Simulation summary

According to r2SCAN meta-GGA, Co2Ge3O8 (C2/m) (remark: doubtful) has a harmonic average of the effective mass of holes over crystal directions of 3.615 m_0.
At the DFT (PBEsol) level, BaSr5S2Te2Se2 (Pm) shows a harmonic average of the effective mass of holes over crystal directions of 0.408 m_0, a G_H of 26.09 GPa, an isotropic Young's modulus in the Voigt–Reuss–Hill (VRH) scheme of 65.04 GPa, a max. Γ phonon freq. (computed cell) of 221.1 1/cm, a formation energy referenced to the P2/m phases of Ba3STeSe and Sr3STeSe of 10.26 meV per atom and a ν (Hill average) of 0.246.
According to DFT (PBEsol), Ba2Y2AgAuTe6 (Amm2) has a harmonic average of the effective mass of holes over crystal directions of 0.254 m_0, a median optical transition energy E_med of 3.552 eV and a formation energy referenced to the Cmcm phases of BaYAgTe3 and BaYAuTe3 of -0.242 meV per atom.
At the PBEsol+D3 level, a 2D form of SnO2 (P-3m1) (thickness of 3 layers) (remark: doubtful) shows a harmonic average of the effective mass of holes over crystal directions of 5.053 m_0.
At the r2SCAN meta-GGA level, Pb3ZnSTe3 (Amm2) (remark: doubtful) shows a harmonic average of the effective mass of holes over crystal directions of 0.534 m_0.
According to DFT (PBEsol), BeZnTeSe (Pmc21) has a harmonic average of the effective mass of holes over crystal directions of 0.367 m_0, a G_H of 33.71 GPa, an isotropic Young's modulus in the Voigt–Reuss–Hill (VRH) scheme of 85.57 GPa, a max. Γ phonon freq. (computed cell) of 480.8 1/cm, a formation energy referenced to the Pmc21 phases of BeZnTe2 and BeZnSe2 of 37.21 meV per atom and a ν (Hill average) of 0.269.
At the rVV10 level, Bi2Te3 (Pnma) shows a harmonic average of the effective mass of holes over crystal directions of 0.160 m_0. When Bi2Te3 (R-3m) is measured, the hole mass is 0.21 m_e (300 K).
According to DFT (PBEsol), MgCu2SiSe3Te (Cm) has a harmonic average of the effective mass of holes over crystal directions of 0.298 m_0, a G_H of 23.02 GPa, an isotropic Young's modulus in the Voigt–Reuss–Hill (VRH) scheme of 61.62 GPa, a ν (Hill average) of 0.338 and a longitudinal sound speed in the polycrystalline material of 4.367 km s⁻¹.
According to BEEF-vdW, Al2Si2S3O3 (P1) has a harmonic average of the effective mass of holes over crystal directions of 1.393 m_0.
According to DFT (PBEsol), In3GaAl2N6 (C2) has a harmonic average of the effective mass of holes over crystal directions of 0.331 m_0, a G_H of 77.65 GPa, an isotropic Young's modulus in the Voigt–Reuss–Hill (VRH) scheme of 201.1 GPa, a ν (Hill average) of 0.295 and a Vickers hardness (empirical model) of 11.73 GPa.
According to r2SCAN+rVV10, Pb6S2SeTe3 (C2/m) (remark: doubtful) has a harmonic average of the effective mass of holes over crystal directions of 0.125 m_0.
At the r2SCAN meta-GGA level, Mg2AgInS4 (Cm) (remark: doubtful) shows a harmonic average of the effective mass of holes over crystal directions of 0.941 m_0.